Computed values

Q: What does PBEsol+DMFT at 600 K, paramagnetic give for LiFe₂F₆ (lithium iron fluoride) in P4₂nm, tetragonal?
A: The maximum root-mean-square z component of the instantaneous local moment in DMFT is 4.86 μB and the largest screened local moment along one axis from paramagnetic DMFT is 4.85 μB.